When a complex of Hf-site Ca and Hf-site W (CaHf–WHf) in monoclinic HfO$_2$ in P2$_1$/c, #14 (charge -1, spin 1/2, about C1 symmetry, nucleus: W with 7 O at 1.90 to 2.22 Å, part of the defect and with the most spin) is calculated with DD-PBE0 on HSE06 geometries, the net spin on the atom (in its Voronoi cell) is 0.740 electrons.
When a complex of Si-site Sc and Si-site vanadium in 4H-SiC in P6$_3$mc, #186 (4H polytype, charge +1, spin 1/2, on the quasi-cubic site of Si and the quasi-cubic site of Si, about C1 symmetry, nucleus: Sc with 5 C at 2.08 to 2.94 Å, part of the defect, 2.17 Å from the atom with the most spin) is calculated with DD-PBE0 on HSE06 geometries, the net spin on the atom (in its Voronoi cell) is 0.099 electrons.